First-principles data

CH3NH2* → CH3* + NH2* on Al/Rh-terminated RhAl(110) / harmonic transition-state theory on r2SCAN+rVV10//rev-vdW-DF2 (remark: the same calculation in rev-vdW-DF2 missed its lab check on barriers) / log10 of the forward rate constant in s⁻¹ (200 °C) -6.4 / log10 of the forward rate constant in s⁻¹ (300 °C) -3.0 / log10 of the forward rate constant in s⁻¹ (400 °C) -0.7 / log10 of the backward rate constant in s⁻¹ (300 °C, per site at unit coverages) -4.9 / log10 of the reaction probability per collision from the gas (300 °C) -10.1
the aqueous reaction HOOCCOOH + In(OH)2(OGa(OH)2(H2O))(H2O) → In(OH)2(OC(O)(C(O)(OH)))(H2O) + Ga(OH)3(H2O), undissociated molecules at 1 mol/L in pure water, no explicit solvent / r2SCAN-D4/SMD//B3LYP-D4 (remark: checked against only a few measurements) / Gibbs energy of reaction at 25 °C -4.5 kJ/mol
gas-phase reaction Be(NEtMe)2 → Be(NHMe)(NEtMe) + C2H4 / transition-state theory on PBE0-D3(BJ) (remark: not checked against measurements) / log10 of the high-pressure rate constant in s⁻¹ (200 °C) -18.4 / log10 of the high-pressure rate constant in s⁻¹ (300 °C) -12.8 / log10 of the high-pressure rate constant in s⁻¹ (400 °C) -8.8
β-Si3N4(0001) with 6.0 NH2 and 6.0 NH per nm², band of the symmetric N-H stretch of hydrogen-bonded NH2 bonded to Si (one mode per cell) at the reacting site before the step N-MoCl4* + NH3 → N-MoCl3(NH2)* + HCl (earlier: MoCl5 binds at N-H and loses Cl as HCl; one surface proton had also moved), 1.5 nm² cell / rev-vdW-DF2 / mean length of the stretching bonds 1.025 Å
gas-phase reaction RuCpEt(CO)2 → RuEt(CO)2 + Cp / r2SCAN-D4//PBE0-D3(BJ) (remark: not checked against measurements) / bond dissociation enthalpy at 298 K 356.9 kJ/mol
BBB adsorbed on NiAl(110) exposing both Al and Ni atoms / RPBE//rev-vdW-DF2 (remark: the same calculation in rev-vdW-DF2 missed its lab check) / formation energy (against BH3(g) and H2(g)) -0.61 eV
a-Ta2O5 with an OH site density of 4.7 sites/nm², reaction O-H* + MoOF4 → O-MoF4(OH)*, 1.27 nm² cell, gas at 10 Pa / transition-state theory on optB88-vdW//r2SCAN+rVV10 (remark: r2SCAN+rVV10 missed its lab check on sticking probabilities; a lower path may exist; a proton moves first, over the path's highest saddle; includes a surface proton's move; one patch of a glass that a learned potential made; other bonds change too; the slab has a lower form) / log10 of the rate constant of the reaction from the adsorbed state in s⁻¹ (250 °C) 10.5
the gas-phase reaction SnMe3(NHiPr) → SnHMe3 + HN=CMe2 / r2SCAN-D4//PBE0-D3(BJ) (remark: not checked against measurements) / reaction enthalpy at 298 K 76.5 kJ/mol
silicon (100)-(2×1) with a single hydrogen on each dimer atom, etch step (*Si)SiF3 + HCl(g) → *SiH + SiClF3(g) (HCl breaking the last Si-Si back bond; once the site has reacted with 2 HF), 1.18 nm² cell / r2SCAN+rVV10 (remark: not checked against measurements; other bonds change too; the product probably lies well above its usual form) / reaction energy (from the separated reactants to the separated products) -0.01 eV
aqueous cleavage of the Si-N bond of Si(NH2)3-NHSiH3 (a cluster model of silicon nitride) by acetic acid, 3 further explicit waters, etchant at 1 mol/L, associative path / ωB97M-V/SMD//B3LYP-D4 (remark: this method missed its lab check) / Gibbs energy of the reactant complex relative to the separated reactants (25 °C) 10.4 kJ/mol / Gibbs energy of the first transition state relative to the separated reactants (Si-O forms and H transfer, 25 °C) 35.3 kJ/mol / Gibbs energy of the first intermediate relative to the separated reactants (adduct, 25 °C) -8.5 kJ/mol / Gibbs energy of the second transition state relative to the separated reactants (2 H transfers, 25 °C) 14.9 kJ/mol / Gibbs energy of the second intermediate relative to the separated reactants (adduct, 25 °C) -41.7 kJ/mol / Gibbs energy of the third transition state relative to the separated reactants (Si-O forms, 25 °C) 5.4 kJ/mol
the gas-phase dissociative electron attachment e⁻ + GaH3(py) → GaH3⁻ + pyridine, py: pyridine / PBE0-D3(BJ)//ωB97X-D3(BJ) (remark: not checked against measurements) / thermochemical threshold energy at 0 K 0.60 eV
a-SiO2 with an OH site density of 4.1 sites/nm², bis(dimethylamino)dimethylsilane adsorbed, 1.45 nm² cell / transition-state theory on HSE06-D3(BJ)//r2SCAN+rVV10 (remark: not checked against measurements; one patch of a glass that a learned potential made; the slab has a lower form) / Arrhenius activation energy of molecular desorption (250 °C) 1.20 eV / log10 of the rate constant of molecular desorption in s⁻¹ (150 °C) 5.9 / log10 of the rate constant of molecular desorption in s⁻¹ (250 °C) 8.6 / log10 of the rate constant of molecular desorption in s⁻¹ (350 °C) 10.4 / log10 of the rate constant of molecular desorption in s⁻¹ (450 °C) 11.8
ring opening of cyclic C6* to a C6* chain on the Rh(211) surface, chain-C6: a chain of bare carbon atoms, ring-C6: a ring of bare carbon atoms / rev-vdW-DF2 (remark: not checked against measurements) / reaction energy (each species adsorbed separately) -1.40 eV
Al vacancy on the Al/Cu-terminated (20-1) surface of C2/m CuAl, ideal cut, cell with β = 125° / RPBE (remark: not checked against measurements; a lower form of the defect may exist; another, rearranged cut of this plane is lower; this ideal face wouldn't be stable in equilibrium) / effective formation energy (against the bulk, stoichiometric crystal at 300 °C) 0.80 eV
aqueous-phase Si–O bond scission in the SiO2 cluster model Si(OH)2F-OSiH3 by HF in the presence of HCl, 3 further explicit waters, etchant at 1 mol/L, its parts already together, associative path / PBE0-D3(BJ)/SMD//B3LYP-D4 (remark: this method missed its lab check; in ωB97M-V/SMD it lies below a neighboring minimum, so is no barrier from that side) / Gibbs energy of the third transition state relative to the separated reactants (Si-O breaks, 25 °C) 36.7 kJ/mol
Ta(NH)F adsorbed on N-terminated ε-TaN(10-11) / r2SCAN+rVV10//rev-vdW-DF2 (remark: the same calculation in rev-vdW-DF2 missed its lab check) / formation energy (against Ta(s), HF(g), NH3(g) and H2(g)) -3.46 eV